Crystal	Space group	System	Functional	Remark	Substitutional energy [eV]
BaFeNiP2	Imm2	cesium substitutional on barium (Cs_Ba), site fraction 1/6	DFT (r2SCAN)	-	1.94
Pd2Au7	P-31m	In substituting for Au (next to 6 Au and 6 Pd), 1 in 21	DFT (r2SCAN)	doubtful	-1.21
Sb2S2Se	R3m	O substituting for Se, 1 in 7	MACE-MPA-0 (machine-learned potential)	doubtful: it includes the strain energy of another functional's geometry	-1.51
CeCoGe3	I4mm	Zr substituting for Ce, 1 in 5	SOGGA	doubtful: it includes the strain energy of another functional's geometry	1.51
ilmenite-type zinc metatitanate	R-3	silicon substitutional on zinc (Si_Zn), site fraction 1/8	DFT (r2SCAN)	doubtful: it includes the strain energy of another functional's geometry	0.43
AgCu2I4	P-42m	zinc substitutional on copper (Zn_Cu), site fraction 1/8	MACE-MPA-0 (machine-learned potential)	-	-1.31
Zr6NbMoC8	C2/m	phosphorus substitutional on carbon (P_C) (site 2 of 4), site fraction 1/24	DFT (PBEsol)	doubtful: the cells may differ in a second way, such as a distortion that only some of them made, so their differences needn't come from the stated change	0.17
stannite copper iron tin sulphide	-	zinc substitutional on copper (Zn_Cu), site fraction 1/8	r2SCAN+rVV10	not the ground state; doubtful: it includes the strain energy of another functional's geometry	-0.22
Pb4SnS3Se2	Cm	phosphorus substitutional on selenium (P_Se) (next to 6 Pb), site fraction 1/6	PET-MAD-S 1.6 (machine-learned potential)	-	1.40
Cu2HgGeSe2Te2	C2	arsenic substitutional on tellurium (As_Te), site fraction 1/8	hybrid DFT (HSE06)	-	1.01
MgSc3Au2	Pmc21	Pb substituting for Mg, 1 in 4	DFT (LDA)	doubtful: it includes the strain energy of another functional's geometry	0.04
Ga6Al2As7Sb	Pmm2	N substituting for As (site 3 of 4), 1 in 14	DFT (LDA)	doubtful: it includes the strain energy of another functional's geometry	0.04
ScTiSnN	P-3m1	carbon substitutional on nitrogen (C_N) (next to 6 Ti), site fraction 1/8	DFT (r2SCAN)	-	1.27
In2GaAl3P6	Pm	Si substituting for In (site 2 of 2), 1 in 4	PET-OMat-S (machine-learned potential)	-	0.53
MoPt2-type WPt2	-	tin substitutional on platinum (Sn_Pt), site fraction 1/18	r2SCAN+SOC	-	1.96
Ba2Au3AgGa4	C222	calcium substitutional on barium (Ca_Ba), site fraction 1/6	hybrid DFT (HSE06)	-	0.16
LiBa3Ta2O9	P-3m1	zirconium substitutional on tantalum (Zr_Ta), site fraction 1/6	DFT (PBEsol)	-	1.85
Ta2CN	P-6m2	sulfur substitutional on carbon (S_C), site fraction 1/8	DFT (r2SCAN)	-	-1.03
HfNbCS	P-6m2	Ti substituting for Nb, 1 in 8	rev-vdW-DF2	doubtful: it includes the strain energy of another functional's geometry	-0.93
Na3TaS4	I-42m	Nb substituting for Ta, 1 in 5	MACE-MPA-0 (machine-learned potential)	-	0.32
ScGaAl2N4	Cmmm	germanium substitutional on gallium (Ge_Ga), site fraction 1/4	mBEEF	doubtful: it includes the strain energy of another functional's geometry	2.52
HfTi4NbN6	Pm	zirconium substitutional on titanium (Zr_Ti) (site 4 of 4), site fraction 1/8	hybrid DFT (HSE06)	-	0.22
MnNiN2	I-42d	magnesium substitutional on nickel (Mg_Ni), site fraction 1/8	hybrid DFT (HSE06)	doubtful: the cells may differ in a second way, such as a distortion that only some of them made, so their differences needn't come from the stated change	-2.05
L12 TiPt3	Pm-3m	Sc substituting for Ti, 1 in 8	PET-OMat-S (machine-learned potential)	-	-1.02
Y2TeSe	R3m	chlorine substitutional on selenium (Cl_Se), site fraction 1/7	MS-B86bl	doubtful: it includes the strain energy of another functional's geometry	1.83
Ru6ZnSi5	C2/m	arsenic substitutional on silicon (As_Si) (site 1 of 3), site fraction 1/10	DFT (PBEsol)	-	1.39
Ba3Au2Zn2P4	P-3m1	gallium substitutional on zinc (Ga_Zn), site fraction 1/8	WC	doubtful: it includes the strain energy of another functional's geometry	0.14
Bi2Ge3O9	P63/m	tungsten substitutional on germanium (W_Ge), site fraction 1/6	rVV10	-	0.09
PdPtNi2Ge2	P4mm	copper substitutional on palladium (Cu_Pd), site fraction 1/4	r2SCAN+SOC	-	1.25
rhombohedral Bi2Se3	R-3m	I substituting for Se (3-fold site), 1 in 21	SevenNet-0 (machine-learned potential)	doubtful: it includes the strain energy of another functional's geometry	-0.33
Mg5YPt	Cmcm	copper substitutional on magnesium (Cu_Mg) (10-fold site), site fraction 1/30	hybrid DFT (HSE06)	-	0.25
hexagonal Mn3Sn	P63/mmc	lithium substitutional on tin (Li_Sn), site fraction 1/6	DFT (PBEsol)	-	1.92